First-principles data

Crystal	Space group	Functional	Remark	Longitudinal sound speed in the polycrystalline material [km s⁻¹]	Isotropic aggregate V$_{S}$ [km s⁻¹]	Debye temperature from elastic constants [K]
monoclinic HfTi$_{3}$Ru$_{2}$Pt$_{2}$Sb$_{4}$	C2, monoclinic	PBEsol	-	4.898	2.485	308.3
monoclinic K$_{2}$BaSrI$_{6}$	C2/m, monoclinic	PBEsol	-	2.237	1.123	106.1
cubic LaPtCu$_{4}$	F$\bar{4}$3m, cubic	PET-OMat-S (machine-learned potential)	-	3.796	1.657	222.9
orthorhombic Ga$_{3}$B$_{2}$P$_{5}$	Imm2, orthorhombic	HISS	-	7.768	4.766	618.7
cubic Hf$_{2}$MnPd	Fm$\bar{3}$m, cubic	PET-OMat-S (machine-learned potential)	-	4.146	1.949	254.2
triclinic MnCr$_{2}$Te$_{4}$	P$\bar{1}$, triclinic	PBEsol	-	3.473	1.966	229.7
tetragonal BaSrLaCa$_{3}$	I4/mmm, tetragonal	PBEsol	-	3.061	1.747	164.0
cubic SrMg$_{5}$	F$\bar{4}$3m, cubic	PET-OMAD-S (machine-learned potential)	-	4.652	2.516	280.0
monoclinic Ag$_{2}$InGaGeO$_{6}$	C2, monoclinic	PBEsol	-	4.913	2.305	323.7
NaBaAlH6	F-43m	PET-OMAD-S+D3(BJ) (machine-learned potential)	-	4.671	2.701	393.9
cubic CoCuAl$_{2}$	Fm$\bar{3}$m, cubic	PET-OMat-S (machine-learned potential)	-	6.195	3.221	463.6
orthorhombic CrCu$_{5}$	Cmmm, orthorhombic	PBEsol	doubtful: it relaxed to a cell whose proportions differ from the given one's by over 8%	5.168	2.586	379.3
atokite (Pd$_{3}$Sn)	-	PBEsol	-	4.817	2.409	321.3
cubic NaCaAlH$_{6}$	F$\bar{4}$3m, cubic	PET-OMAD-S+D3(BJ) (machine-learned potential)	-	7.154	4.327	677.1
orthorhombic W$_{2}$CuRuIr$_{2}$Rh$_{2}$	C222, orthorhombic	PBEsol	-	5.717	3.158	436.1
cubic ordered Mg$_{0.75}$Hg$_{0.25}$S	P$\bar{4}$3m, cubic	MACE-MPA-0 (machine-learned potential)	-	4.767	2.293	265.5